Computed values

| Compound | Space group | System | Functional | Remark | Result | measured |
|---|---|---|---|---|---|---|
| PbAt2 | - | ultrathin sheet, bilayer, 0° twist, At over deeper-lying At | r2SCAN+rVV10 | - | lattice parameter a 4.615 Å; average nearest-neighbor distance ⟨dNN⟩ 3.317 Å; distance between the outermost atomic planes 11.24 Å; spacing d between monolayer centers in the bilayer 7.287 Å | - |
| HfZrFeNi | Amm2 | - | HSE06 hybrid DFT | doubtful: it includes the strain energy of another functional's geometry | formation energy per atom 0.02 eV atom⁻¹ | - |
| ZnSiO3 | R3c, no. 161 | - | rigid-ion Morse (force field) | - | bulk modulus K 190 GPa | ZnSiO3 (ilmenite): bulk modulus 216 GPa (K' assumed 4, static compression XRD) |
| Zn2Au | Fm-3m, no. 225 | - | SevenNet-0 (machine-learned potential) | - | formation energy per atom -0.18 eV atom⁻¹ | - |
| BaSrAg4Al2 | Amm2 | 1 + 1 superlattice | PET-OMat-S (machine-learned potential) | - | Hill shear modulus 10.94 GPa; Hill-averaged Young's modulus 29.76 GPa; frequency of the highest optical mode at Γ in the computed cell 255.8 1/cm; polycrystalline Poisson's ratio ν (Hill average) 0.360; vL (polycrystal) 2.946 km s⁻¹; transverse acoustic velocity vT in polycrystalline form 1.377 km s⁻¹ | - |
| HgCdSTe | R3m | - | PET-OMAD-S (machine-learned potential) | - | formation energy per atom -0.27 eV atom⁻¹ | - |
| Cu2LaCaSi4 | Amm2, no. 38 | - | DFT (PBEsol) | - | atomic volume 17.7 Å³/atom | - |
| ordered Ta0.5Nb0.5MnFe | Pmma, no. 51 | superlattice with a 2 + 2 repeat | PET-OMat-S (machine-learned potential) | - | formation energy per atom -0.19 eV atom⁻¹ | - |